Q: What does DFT (PBEsol) give for yttrium heptatantalate [P-6c2] ((0001) biaxial strain, ε = +1%)?
A: The E_strained − E_unstrained is 3.325 meV atom⁻¹ and the average in-plane stress (tensile positive) is 4.239 GPa.

Task: estimate the DFT (PBEsol) result for Ag3InSnBi [R3] (sheared by +3% between the [0001] and [1-100] axes) (remark: doubtful: the cells may differ in a second way, such as a distortion that only some of them made, so their differences needn't come from the stated change).
Answer: E_strained − E_unstrained -0.266 meV atom⁻¹ and shear stress σs 0.030 GPa

Task: estimate the rigid-ion Morse (force field) result for Ti3SnO8 [P2] (uniaxially strained by +1.5% along [100]).
Answer: E_strained − E_unstrained 1.922 meV atom⁻¹ and σ (uniaxial, tension positive) 3.826 GPa

Q: What does r2SCAN+D3(BJ) give for alpha-Bi2SeO5 (+4.5% equibiaxial strain in (010), other strain components zero)?
A: The E_strained − E_unstrained is 19.49 meV atom⁻¹ and the average in-plane stress (tensile positive) is 3.709 GPa.

Task: estimate the MACE-MPA-0 (machine-learned potential) result for IrPtRh4Ni2Al8 [Imm2] (uniaxially strained by -3% along [001]).
Answer: E_strained − E_unstrained 7.444 meV atom⁻¹ and σ (uniaxial, tension positive) -5.542 GPa

Task: estimate the MACE-MPA-0 (machine-learned potential) result for ScIn3AlN5 [Imm2] (+3% equibiaxial strain in (001), other strain components zero).
Answer: E_strained − E_unstrained 21.91 meV atom⁻¹ and average in-plane stress (tensile positive) 7.532 GPa

Task: estimate the PET-OMAD-S (machine-learned potential) result for MgTiRh4Zn2 [P4/mmm] (sheared by +3.6% between the [100] and [001] axes).
Answer: E_strained − E_unstrained 5.459 meV atom⁻¹ and shear stress σs 3.557 GPa

Q: What does DFT (PBEsol) give for Ge7S2SeTe4 [R3m] (+1.6% equibiaxial strain in (0001), other strain components zero)?
A: The E_strained − E_unstrained is 4.711 meV atom⁻¹ and the average in-plane stress (tensile positive) is 2.059 GPa.

Task: estimate the vdW-DF result for SiGe4C3 [I-42m] ((100) biaxial strain, ε = +1.5%).
Answer: E_strained − E_unstrained 5.671 meV atom⁻¹ and average in-plane stress (tensile positive) 3.346 GPa

Task: estimate the Stillinger-Weber (force field) result for HgZn4Te5 [R3m] (uniaxially strained by +2% along [0001]).
Answer: E_strained − E_unstrained 2.055 meV atom⁻¹ and σ (uniaxial, tension positive) 1.145 GPa

Q: What does CHGNet 0.3.0 (machine-learned potential) give for Ni7PtSn8 [P-3m1] (uniaxially strained by -1.5% along [1-100])?
A: The E_strained − E_unstrained is 0.222 meV atom⁻¹ and the σ (uniaxial, tension positive) is -0.274 GPa.

Q: What does MACE-MPA-0 (machine-learned potential) give for thallous telluride [P-3m1] ((0001) biaxial strain, ε = +1.5%)?
A: The E_strained − E_unstrained is 0.968 meV atom⁻¹ and the average in-plane stress (tensile positive) is 0.267 GPa.

Task: estimate the MACE-MPA-0 (machine-learned potential) result for NpRh2Ge2 [I4/mmm] (+4.5% strain along the [001] axis, no transverse cell relaxation).
Answer: E_strained − E_unstrained 18.43 meV atom⁻¹ and σ (uniaxial, tension positive) 6.638 GPa

Task: estimate the PET-OMat-S+D3(BJ) (machine-learned potential) result for GdAgOSe [P4/nmm] (+3% biaxial strain in the (001) plane).
Answer: E_strained − E_unstrained 14.39 meV atom⁻¹ and average in-plane stress (tensile positive) 3.835 GPa

Q: What does r2SCAN meta-GGA give for ZrMnZn3Hg [R3m] (uniaxially strained by +0.8% along [0001]) (remark: doubtful)?
A: The E_strained − E_unstrained is 0.347 meV atom⁻¹ and the σ (uniaxial, tension positive) is 0.648 GPa.

Q: What does PET-OMAD-S (machine-learned potential) give for Cu2ZnGeTe4 [I-4] (uniaxially strained by +1.5% along [001])?
A: The E_strained − E_unstrained is 0.732 meV atom⁻¹ and the σ (uniaxial, tension positive) is 0.592 GPa.